DFT results

formula & space group & case & method & remark & result & measured \\
\hline
NaICl$_{2}$ & No. 166 & - & DFT-LDA & doubtful: the cell is unstable against strain in DFT & elastic constant C$_{11}$ 17.90 GPa; elastic constant C$_{12}$ 30.89 GPa; elastic constant C$_{13}$ 7.55 GPa; elastic constant C$_{33}$ 30.54 GPa; elastic constant C$_{44}$ 10.37 GPa & - \\
Co$_{2}$RuSi & No. 225 & using the Co$_{2}$FeSi cell parameters & PET-OMat-S (machine-learned potential) & - & elastic constant C$_{11}$ 166.3 GPa; elastic constant C$_{12}$ 347.6 GPa; elastic constant C$_{44}$ 64.41 GPa & - \\
Li$_{4}$Cu$_{2}$AgAl & No. 166 & - & MACE-MPA-0 (machine-learned potential) & - & elastic constant C$_{11}$ 85.89 GPa; elastic constant C$_{12}$ 33.62 GPa; elastic constant C$_{13}$ 17.46 GPa; elastic constant C$_{33}$ 91.47 GPa; elastic constant C$_{44}$ 12.31 GPa & - \\
PtNiAs & No. 129 & - & PET-OMat-S (machine-learned potential) & - & elastic constant C$_{11}$ 175.8 GPa; elastic constant C$_{12}$ 135.0 GPa; elastic constant C$_{13}$ 153.2 GPa; elastic constant C$_{33}$ 236.0 GPa; elastic constant C$_{44}$ -213.1 GPa & - \\
ZnSnO$_{2}$ & No. 99 & - & PBE+D3(BJ) & doubtful: the cell is unstable against strain in DFT & elastic constant C$_{11}$ 90.53 GPa; elastic constant C$_{12}$ 83.86 GPa; elastic constant C$_{13}$ 9.68 GPa; elastic constant C$_{33}$ 20.58 GPa; elastic constant C$_{44}$ -5.15 GPa & - \\
BaLu$_{2}$Hf & No. 187 & - & PET-MAD-S 1.6 (machine-learned potential) & - & elastic constant C$_{11}$ 48.39 GPa; elastic constant C$_{12}$ 56.47 GPa; elastic constant C$_{13}$ 16.64 GPa; elastic constant C$_{33}$ 80.15 GPa; elastic constant C$_{44}$ 2.98 GPa & - \\
TiMoC & R3m & - & MACE-MPA-0 (machine-learned potential) & doubtful: the cell is unstable against strain in DFT & elastic constant C$_{11}$ 371.9 GPa; elastic constant C$_{12}$ 150.4 GPa; elastic constant C$_{13}$ 125.7 GPa; elastic constant C$_{33}$ 300.8 GPa; elastic constant C$_{44}$ 0.93 GPa & - \\
face-centered cubic Ti & - & - & SevenNet-0 (machine-learned potential) & - & elastic constant C$_{11}$ 97.69 GPa; elastic constant C$_{12}$ 99.06 GPa; elastic constant C$_{44}$ 22.31 GPa & - \\
fcc Ta & - & - & DFT (PBEsol) & doubtful: the cell is unstable against strain in DFT & elastic constant C$_{11}$ 102.3 GPa; elastic constant C$_{12}$ 253.9 GPa; elastic constant C$_{44}$ 51.98 GPa & - \\
MoAl$_{2}$ & No. 225 & - & EAM (force field) & - & elastic constant C$_{11}$ 24.64 GPa; elastic constant C$_{12}$ 54.00 GPa; elastic constant C$_{44}$ -29.84 GPa & - \\
LaH$_{2}$Cl & No. 191 & - & PET-OMAD-S (machine-learned potential) & - & elastic constant C$_{11}$ 78.79 GPa; elastic constant C$_{12}$ 36.17 GPa; elastic constant C$_{13}$ 9.37 GPa; elastic constant C$_{33}$ 171.4 GPa; elastic constant C$_{44}$ -1.15 GPa & - \\
cubic perovskite YPd$_{3}$B & - & - & PET-OMat-S (machine-learned potential) & - & elastic constant C$_{11}$ 220.6 GPa; elastic constant C$_{12}$ 97.61 GPa; elastic constant C$_{44}$ -3.15 GPa & - \\
SbGaAs$_{2}$ & No. 160 & - & DFT (PBEsol) & doubtful: the cell is unstable against strain in DFT & elastic constant C$_{11}$ 77.40 GPa; elastic constant C$_{12}$ 29.76 GPa; elastic constant C$_{13}$ 12.77 GPa; elastic constant C$_{33}$ 47.26 GPa; elastic constant C$_{44}$ -23.01 GPa & - \\
TaCu & No. 166 & - & EAM (force field) & - & elastic constant C$_{11}$ 220.9 GPa; elastic constant C$_{12}$ 108.4 GPa; elastic constant C$_{13}$ 48.69 GPa; elastic constant C$_{33}$ 220.2 GPa; elastic constant C$_{44}$ 23.12 GPa & - \\
Li$_{2}$O & No. 224 & - & DFT-LDA & doubtful: the cell is unstable against strain in DFT & elastic constant C$_{11}$ 51.02 GPa; elastic constant C$_{12}$ 62.81 GPa; elastic constant C$_{44}$ 33.00 GPa & - \\
PbCdSe$_{2}$ & No. 156 & - & PET-OMat-S (machine-learned potential) & - & elastic constant C$_{11}$ 43.18 GPa; elastic constant C$_{12}$ 25.11 GPa; elastic constant C$_{13}$ 27.16 GPa; elastic constant C$_{33}$ 49.42 GPa; elastic constant C$_{44}$ -3.85 GPa & - \\
InB3P4 & P-43m & - & GFN1-xTB (tight binding) & - & elastic constant C$_{11}$ 174.1 GPa; elastic constant C$_{12}$ 85.66 GPa; elastic constant C$_{44}$ -15.64 GPa & - \\
Au$_{2}$Cu$_{2}$InAg & No. 107 & - & MACE-MPA-0 (machine-learned potential) & - & elastic constant C$_{11}$ 106.3 GPa; elastic constant C$_{12}$ 77.28 GPa; elastic constant C$_{13}$ 71.88 GPa; elastic constant C$_{33}$ 109.0 GPa; elastic constant C$_{44}$ -6.97 GPa & - \\
rock-salt PbTe & No. 225 & - & DFT (PBE) & - & elastic constant C$_{11}$ 108.1 GPa & C11 = 107.95 GPa (single crystal, 303.2 K) \\
AuGaC2O6 & R-3 & - & PET-OMat-S (machine-learned potential) & - & elastic constant C$_{11}$ 163.8 GPa; elastic constant C$_{12}$ 82.74 GPa; elastic constant C$_{13}$ 59.84 GPa; elastic constant C$_{33}$ 104.3 GPa; elastic constant C$_{44}$ -10.04 GPa & - \\
Fe$_{4}$Ni & No. 139 & - & PET-OMat-S (machine-learned potential) & - & elastic constant C$_{11}$ 299.2 GPa; elastic constant C$_{12}$ 35.12 GPa; elastic constant C$_{13}$ 119.6 GPa; elastic constant C$_{33}$ 261.3 GPa; elastic constant C$_{44}$ 58.19 GPa & - \\
AgCoO$_{2}$ & No. 166 & - & revPBE & doubtful: the cell is unstable against strain in DFT & elastic constant C$_{11}$ 272.1 GPa; elastic constant C$_{12}$ 101.8 GPa; elastic constant C$_{13}$ 68.71 GPa; elastic constant C$_{33}$ 118.9 GPa; elastic constant C$_{44}$ -9.75 GPa & - \\
CuRuSeTe & No. 160 & - & PET-OMat-S (machine-learned potential) & - & elastic constant C$_{11}$ 84.45 GPa; elastic constant C$_{12}$ 74.53 GPa; elastic constant C$_{13}$ 79.25 GPa; elastic constant C$_{33}$ 102.7 GPa; elastic constant C$_{44}$ -10.97 GPa & - \\
MoAl$_{3}$ & No. 139 & - & PET-MAD-S 1.6 (machine-learned potential) & - & elastic constant C$_{11}$ 157.5 GPa; elastic constant C$_{12}$ 184.2 GPa; elastic constant C$_{13}$ 58.87 GPa; elastic constant C$_{33}$ 271.2 GPa; elastic constant C$_{44}$ 94.43 GPa & - \\